{"formula": "non-crystalline InGaZnO4", "case": "In atom (bonded to 5 O; 3.36 Å from the defect) at interstitial H (charge +1; as a hydroxyl; nearest metals Ga at 2.3 Å, Zn at 2.5 Å, Zn at 2.5 Å, In at 2.6 Å and Zn at 2.7 Å)", "xc": "HSE06 on r2SCAN geometries", "remark": "such values missed their lab check, which had only other elements; a learned potential made the glass", "quadrupole coupling C_Q of ¹¹⁵In [MHz]": 244}